Simulation summary

* BiPb2SbO8 (space group Cmmm): r2SCAN + SOC magnitude of the valence-band spin splitting 0.00 meV, linear-in-k valence-band spin-splitting parameter 0.00 eV Å, conduction-band spin splitting 0.00 meV, conduction-band spin-splitting coefficient α 0.00 eV Å
* Bi2ErO4Br (space group P4/mmm): r2SCAN meta-GGA electron effective mass for density of states calculations 0.28 m_0, effective density of states in the conduction band at 300 K 3.7e+18 per cm³, energy offset of the second conduction band from the first 2.05 eV, hole effective mass 0.97 m_0, effective hole mass for density of states calculations 1.9 m_0, effective valence band density of states (300 K) 6.4e+19 per cm³
* Cr2CoSe4 (space group Fd-3m): r2SCAN meta-GGA hull distance 0.0 meV/atom, E_coh per atom 3.83 eV per atom, ρ 5.57 g cm⁻³
* LaRh2Bi (space group Pnma): r2SCAN meta-GGA width of the hyperbolic region 0.00 eV, average interband dielectric loss factor ε″ over the 800–2500 nm band 45